With SevenNet-l3i5 (machine-learned potential), we obtain for the hcp Sc (10-10) surface (space group P6_3/mmc) (11.5 Å film) a specific surface energy of 1.21 J/m2.
With PW91, we obtain for the tetragonal SeS (001) surface (space group P4/mmm) (13.7 Å film) (remark: doubtful: it includes the strain energy of another functional's geometry) a specific surface energy of 0.06 J/m2.
With DFT (LDA), we obtain for the (10-10) surface of Na2MgPb (space group P63/mmc) (8.9 Å film) a specific surface energy of 0.74 J/m2.
With DFT (r2SCAN), we obtain for a substitutional Fe impurity at the Ni site (3-fold site) in cubic Ni20B6Sn3 (space group Fm-3m) (1 in 20) a cell length a of 10.60 Å, a ⟨d⟩ from the doped site to its 3 NNs of 2.097 Å and a relative change in volume per atom of 0.543 %.